{"formula": "third intermediate in the aqueous cleavage of the Hf-O bond of Hf(OH)3-OHf(OH)3 (a cluster model of HfO2) by HO2⁻ (keeping its O-O bond)", "case": "3 further explicit waters, etchant at 1 mol/L, a path on which the metal first binds the new group; at this point: with the bond whole and a new group other than water on the metal", "xc": "ωB97M-V/SMD//B3LYP-D4", "Hf-O Wiberg bond order (bond to the leaving group)": 0.46, "intrinsic atomic orbital charge on the central Hf [e]": 1.66, "intrinsic atomic orbital charge on the leaving O [e]": -0.82}